Within PET-OMat-S (machine-learned potential), Au10InBi (C2) is found to have a Hill-averaged shear modulus GH of 15.01 GPa and a VRH Young's modulus of 43.07 GPa.